DFT results

[HSE] CaLaPdAu, (110)-oriented film, t ≈ 10 Å, outermost Au atoms replaced with Ni: electron work function = 2.60 eV
[GGA-PBEsol] chalcopyrite CuGaS2 (I-42d), Ge substituting for Ga, 1 in 8: energy of substitution = 1.71 eV
[GGA-PBEsol] orthorhombic RuB₂, germanium replacing ruthenium (GeRu), 1 in every 8 substituted: N(E) within ~0.4 eV of EF = 0.287 states/eV per atom
[r²SCAN] Nb₅Bi (Cmmm, #65), (100) surface, thickness t = 4.6 Å (remark: doubtful): N(E) within ~0.2 eV of EF = 0.811 states/eV per atom
[HSE] La₄Ti₃O₁₂ (R3̄, #148), hafnium replacing titanium (HfTi) (site 2 of 2), 1 in every 6 substituted (remark: doubtful: it includes the strain energy of another functional's geometry): energy of substitution = -0.76 eV
[DFT-LDA] In3Sn (Pm-3m) (remark: doubtful): N(E) within ~0.2 eV of EF = 0.395 states/eV per atom, average band velocity magnitude at EF = 11.51 10⁵ m/s
[vdW-DF3-opt2] Sc2InS (R3m), (11-20) surface, 3.5 Å film: electron work function = 3.65 eV
[GGA-PBEsol] Ti₂Ge (P6̄2m, #189), (101̄0) surface, thickness t = 11.9 Å: electron work function = 4.02 eV
[r2SCAN+D4] RbAgO2 (Cmcm): calculated widest band gap in the vicinity of the Fermi level = 1.522 eV, calculated electronic gap between occupied and empty levels = 1.522 eV
[PBEsol+SOC] TaFeSi (Pnma, #62), (100) surface, thickness t = 6.1 Å (remark: doubtful: it includes the strain energy of another functional's geometry): γ_surf = 3.59 J/m²
[HSE] Mg₂GaSbN₄ (Pmn2₁, #31), indium replacing magnesium (InMg), 1 in every 8 substituted: calculated widest band gap in the vicinity of the Fermi level = 2.165 eV, calculated electronic gap between occupied and empty levels = 0.000 eV
[TM] Co₂AgCu₂Al₅ (Cm, #8), neutral aluminum vacancy (VAl) (6-fold site), cell size N_atoms = 30 (remark: doubtful: the average over energy may be far from the value at the Fermi level itself, and can even change the other way): N(E) within ~0.4 eV of EF = 0.475 states/eV per atom